| Formula | Case | Functional | Remark | Fermi-referenced Ir 4f7/2 XPS binding energy calibrated to a single measured peak [eV] | Ir 4f7/2 CLS relative to the substrate component [eV] |
|---|---|---|---|---|---|
| pristine Ir(111) | surface Ir atom (bonded to 9 Ir, and to C of the adsorbate; 0.1 Å above the adsorbate-free surface's top heavy atom) beside the adsorbed product of the step RuCp2 → Ru(C5H5)* + C5H5*, surface coverage 0.98 nm⁻² | PBEsol ΔSCF on r²SCAN+rVV10 geometries | its lab check passed, but had no case like this; the product may have lower forms | 60.53 | -0.27 |